Computed values

Compound, Symmetry, Case, Method, Remark, Result
CH3CH2I* → CH2CH2I* + H* on Rh(111) precovered with 5.0 I/nm², -, supercell area of 1.01 nm², harmonic transition-state theory on RPBE//rev-vdW-DF2, -, "log10 of the reaction probability per collision from the gas (300 °C, if the layer doesn't block it) -23.4"
tetragonal Al3 Hf1, No. 139, "free-standing wire, 0.77 nm across and running along [001],, D0_22, 24-atom repeat unit (Al18Hf6)", RPBE on rescaled r2SCAN geometries, not checked against measurements; partly reconstructed from the ideal cut, excess energy over the bulk crystal (0 K) 0.941 eV/atom; excess energy per nominal surface area (0 K) 1.66 J/m²
a-InGaZnO4 obtained at a quenching rate of 270 K ps⁻¹, -, "In atom (bonded to 6 O; 3.22 Å from the defect) at interstitial H (charge -1; as a hydroxyl; nearest metals In at 2.4 Å, In at 2.6 Å, Zn at 2.6 Å, Zn at 2.8 Å and Ga at 2.9 Å)", LAK on r2SCAN geometries, "such values missed their lab check, which had only other elements; a learned potential made the glass; it may ionize in a larger cell; metals trap two of the electrons, and in HSE06 such forms are almost never as stable as charge +1; includes a lasting rearrangement of the glass", quadrupole coupling C_Q of ¹¹⁵In 274 MHz
gaseous Fe(CO)4(NCMe), -, name: (acetonitrile)tetracarbonyliron, G0W0@ωB97X-D3(BJ)//ωB97X-D3(BJ), not checked against measurements, "binding energy of occupied level 7 (counted from the highest, with levels of like energy grouped) 15.6 eV; binding energy of occupied level 8 (counted from the highest, with levels of like energy grouped) 16.7 eV; binding energy of occupied level 9 (counted from the highest, with levels of like energy grouped) 16.9 eV; binding energy of occupied level 10 (counted from the highest, with levels of like energy grouped) 18.2 eV; binding energy of occupied level 11 (counted from the highest, with levels of like energy grouped) 18.3 eV; binding energy of occupied level 12 (counted from the highest, with levels of like energy grouped) 19.1 eV"
tetragonal Mg1 Se2 Zn1, No. 115, "Mn replacing Zn (MnZn), ordered alloy, elemental reference states for all atomic chemical potentials", HSE06 hybrid DFT, a hybrid suits this metal reservoir poorly; not checked against measurements, formation energy with Fermi level in mid gap -0.87 eV; most stable charge with Fermi level in mid gap 0.00 e; formation energy with Fermi level at valence band top (charge 0) -0.87 eV
reaction of HF with TaO(OH)2–OTaO(OH)2 (model compound for Ta2O5) that cleaves the Ta–O linkage in aqueous solution, -, "plus 4 explicit H2O, etchant conc. 1 M, route beginning with attachment of the incoming group to the metal", LC-ωPBE-D3(BJ)/SMD//B3LYP-D4, "this method missed its lab check; the vibrations don't confirm a saddle; includes the metal's uptake of water; the metal may hold too few waters; forms with a further bridge, which can be much lower, were left out", "Gibbs energy of the third transition state relative to the separated reactants (Ta-O breaks, 25 °C) -69.2 kJ/mol"
a-C:H with 36 at.% H (modeled as C96H54), -, "reaction C-C + HBr → C-Br + H-C of one molecule with one C-C bond, typical homopolar bond of 1.57 Å, target C with 1 H and 3 C neighbours, departing C with 4 C neighbours making 98°, 104°, 121° with the bond", PBE0-D3(BJ) on r2SCAN+rVV10 geometries, the glass is a bond-switching model; the highest of 2 saddles; the product is barely a minimum, theoretical gap of the cell at Γ (at the transition state) 3.01 eV
HfF4(100) surface, -, "ligand transfer F* + TiCl4 → Cl* + TiFCl3, which hands Cl to a top Hf atom (originally bonded to 6 F; already with 1 Cl in place of as many F), 1.52 nm² supercell", transition-state theory on rev-vdW-DF2//r2SCAN+rVV10, r2SCAN+rVV10 missed its lab check on barriers; a lower path may exist; the barrier may be largely the molecule's release from another site, "log10 of the rate of crossing the barrier in s⁻¹ (from the gas at 1 Torr, per free site, 150 °C) -6.1; log10 of the rate of crossing the barrier in s⁻¹ (from the gas at 1 Torr, per free site, 250 °C) -4.8; log10 of the rate of crossing the barrier in s⁻¹ (from the gas at 1 Torr, per free site, 350 °C) -3.9; log10 of the rate constant of crossing the barrier in s⁻¹ (from the adsorbed state, 150 °C) 1.2; log10 of the rate constant of crossing the barrier in s⁻¹ (from the adsorbed state, 250 °C) 3.5; log10 of the rate constant of crossing the barrier in s⁻¹ (from the adsorbed state, 350 °C) 5.1"
isolated Mo adatom at the A-type step (square microfacet) of Os(0001), -, -, r2SCAN+rVV10, -, energy at the step's foot relative to the terrace -1.517 eV
α-Al2O3, -, "Ni replacing Al (NiAl), charge -2, spin 1/2, about C1 symmetry, nucleus: Ni with 4 O at 1.97 to 2.24 Å, part of the defect and with the most spin", DD-PBE0 on HSE06 geometries, not checked against measurements, quadrupole coupling eQVzz/h of ⁶¹Ni 98.0 MHz
bare anatase-phase TiO2 (101) substrate, -, "Si atom (bonded to 3 H and N) of intact adsorbed SiH3(NiPr2), coverage = 0.86/nm2", r2SCAN on r2SCAN+rVV10 geometries, -, "Bader charge of Si (ground state) 2.75 e; Bader charge of Si (with the core hole, counting its charge) 2.12 e; adsorbate's gain of Bader electrons with the core hole (which overstates the charge transfer) 0.11"
hexagonal Si2 Ta1, No. 180, "substrate-free layer, 0.43 nm thick, parallel to the (10-11) plane, 11-layer slab, Si-terminated on both sides, outermost Si–Si interlayer spacing 0.67 Å before relaxation", RPBE on rescaled r2SCAN geometries, functionals differ widely on its moments, density of states at the Fermi level 0.568 states/(eV atom)